Calculated properties

| crystal | system | method | remark | static dielectric constant along a | static ε<sub>r</sub> along b | static dielectric constant along c |
|---|---|---|---|---|---|---|
| rutile SnO<sub>2</sub> | stress-free, space group P42/mnm, the ideal rutile cell's axes a ≤ b, single domain at 0 K and fixed strain | r2SCAN+rVV10 with its own Born charges and ε∞ | this method missed its lab check | 13.1 | 13.1 | 8.81 |
| perovskite-structured SrCeO<sub>3</sub> | SG Pnma, relaxed to σ<sub>ij</sub> = 0, pseudocubic a ≤ b ≤ c, one domain, 0 K, fixed strain | LDA | - | 31.0 | 20.8 | 20.8 |
| perovskite-structured LaYbO<sub>3</sub> | SG Pnma, relaxed to σ<sub>ij</sub> = 0, pseudocubic a ≤ b ≤ c, one domain, 0 K, fixed strain | r2SCAN+rVV10 with PBEsol's Born charges and ε∞ | - | 27.9 | 27.9 | 34.7 |
| perovskite-structured KTaO<sub>3</sub> | stress-free, space group Pm-3m, pseudocubic axes a ≤ b ≤ c, single domain at 0 K and fixed strain | r2SCAN+rVV10 with its own Born charges and ε∞ | this method missed its lab check; the soft mode is very sensitive to the pseudopotentials | 207 | 217 | 217 |
| perovskite SrTiO<sub>3</sub>:Ba (1 Ba_Sr per 4 f.u.) | (111) film at 0% biaxial strain, space group Pm, pseudocubic axes a ≤ b ≤ c, single domain at 0 K and fixed strain | r2SCAN+rVV10 with its own Born charges and ε∞ | this method missed its lab check; for one orientation of the dopants; the cell is polar, so this may be a frozen ferroelectric's response; omits the quantum motion that keeps real SrTiO3 non-polar | 254 | 160 | 160 |
| perovskite LaInO3 | stress-free, space group Pnma, pseudocubic axes a ≤ b ≤ c, single domain at 0 K and fixed strain | PBEsol | - | 31.0 | 24.0 | 24.0 |
| RP-type layered perovskite Ba<sub>3</sub>Ti<sub>2</sub>O<sub>7</sub> | stress-free, space group Fmm2, the ideal Ruddlesden-Popper cell's axes a ≤ b, single domain at 0 K and fixed strain | LDA | the same calculation in r2SCAN+rVV10 missed its lab check; functionals disagree over twofold along one direction; functionals disagree on how polar it is; the cell is polar, so this may be a frozen ferroelectric's response | 253 | 253 | 27.4 |
| anatase GeO2 | stress-free, space group I41/amd, the ideal anatase cell's axes a ≤ b, single domain at 0 K and fixed strain | r2SCAN+rVV10 with PBEsol's Born charges and ε∞ | this method missed its lab check | 12.2 | 12.2 | 8.05 |
| Ruddlesden-Popper Ca4Ti3O10 | stress-free, space group P21/c, the ideal Ruddlesden-Popper cell's axes a ≤ b, single domain at 0 K and fixed strain | LDA | the same calculation in r2SCAN+rVV10 missed its lab check; the Ruddlesden-Popper cell can't hold tilts that may lower it | 107 | 107 | 31.1 |
| RP-type layered perovskite Sr<sub>3</sub>Hf<sub>2</sub>O<sub>7</sub> | stress-free, space group Cmc21, the ideal Ruddlesden-Popper cell's axes a ≤ b, single domain at 0 K and fixed strain | PBEsol | not checked against measurements | 28.6 | 28.6 | 17.7 |
| perovskite-structured YAlO<sub>3</sub> | SG Pnma, relaxed to σ<sub>ij</sub> = 0, pseudocubic a ≤ b ≤ c, one domain, 0 K, fixed strain | r2SCAN+rVV10 with its own Born charges and ε∞ | - | 15.9 | 16.4 | 16.4 |
| perovskite-structured YScO<sub>3</sub> | SG Pnma, relaxed to σ<sub>ij</sub> = 0, pseudocubic a ≤ b ≤ c, one domain, 0 K, fixed strain | PBEsol | - | 23.9 | 23.9 | 34.3 |
| perovskite-structured LaErO<sub>3</sub> | SG Pnma, relaxed to σ<sub>ij</sub> = 0, pseudocubic a ≤ b ≤ c, one domain, 0 K, fixed strain | LDA | - | 29.0 | 29.0 | 46.7 |
| RP-type layered perovskite Sr<sub>3</sub>Ti<sub>2</sub>O<sub>7</sub> | stress-free, space group I4/mmm, the ideal Ruddlesden-Popper cell's axes a ≤ b, single domain at 0 K and fixed strain | PBEsol | the same calculation in r2SCAN+rVV10 missed its lab check | 193 | 193 | 29.4 |
| perovskite-structured AgTaO<sub>3</sub> | stress-free R-3c reference state, axes a<sub>pc</sub> ≤ b<sub>pc</sub> ≤ c<sub>pc</sub>, monodomain at 0 K, fixed-strain boundary conditions | LDA | the same calculation in r2SCAN+rVV10 missed its lab check; the soft mode is very sensitive to the pseudopotentials | 218 | 218 | 227 |
| RP-type layered perovskite Sr<sub>3</sub>Sn<sub>2</sub>O<sub>7</sub> | stress-free, space group Cmc21, the ideal Ruddlesden-Popper cell's axes a ≤ b, single domain at 0 K and fixed strain | r2SCAN+rVV10 with PBEsol's Born charges and ε∞ | not checked against measurements | 17.5 | 17.5 | 12.5 |
| perovskite-structured KNbO<sub>3</sub> | stress-free R3m reference state, axes a<sub>pc</sub> ≤ b<sub>pc</sub> ≤ c<sub>pc</sub>, monodomain at 0 K, fixed-strain boundary conditions | r2SCAN+rVV10 with PBEsol's Born charges and ε∞ | this method missed its lab check; the cell is polar, so this may be a frozen ferroelectric's response; one mode may be slightly unstable | 42.5 | 41.9 | 41.9 |
| perovskite PrAlO3 | stress-free, space group R-3c, pseudocubic axes a ≤ b ≤ c, single domain at 0 K and fixed strain | LDA | - | 22.6 | 22.7 | 22.7 |
| anatase TiO2 | (101) film at +1% biaxial strain, space group C2/m, the ideal anatase cell's axes, single domain at 0 K and fixed strain | r2SCAN+rVV10 with its own Born charges and ε∞ | this method missed its lab check | 51.7 | 67.9 | 27.0 |
| perovskite SrTiO3 | (111) film at +3% biaxial strain, space group Cc, pseudocubic axes a ≤ b ≤ c, single domain at 0 K and fixed strain | r2SCAN+rVV10 with its own Born charges and ε∞ | this method missed its lab check; the cell is polar, so this may be a frozen ferroelectric's response; omits the quantum motion that keeps real SrTiO3 non-polar | 57.2 | 100 | 102 |
| perovskite-structured LaYO<sub>3</sub> | SG Pnma, relaxed to σ<sub>ij</sub> = 0, pseudocubic a ≤ b ≤ c, one domain, 0 K, fixed strain | PBEsol | a very soft mode makes the permittivity uncertain along one axis | 31.7 | 31.7 | 64.6 |
| RP-type layered perovskite Ba<sub>4</sub>Sn<sub>3</sub>O<sub>10</sub> | stress-free, space group I4/mmm, the ideal Ruddlesden-Popper cell's axes a ≤ b, single domain at 0 K and fixed strain | PBEsol | - | 22.2 | 22.2 | 17.0 |
| perovskite-type SrTiO<sub>3</sub> in which indium replaces 1 of the titanium atoms and fluorine replaces 1 of the oxygen atoms in 4 formula units | most stable configuration found, fully relaxed, P1 symmetry, pseudocubic a ≤ b ≤ c, clamped single-domain values at 0 K | r2SCAN+rVV10 with its own Born charges and ε∞ | this method missed its lab check; a very soft mode makes the permittivity uncertain along one axis; the cell is polar, so this may be a frozen ferroelectric's response; omits the quantum motion that keeps real SrTiO3 non-polar | 104 | 50.4 | 42.6 |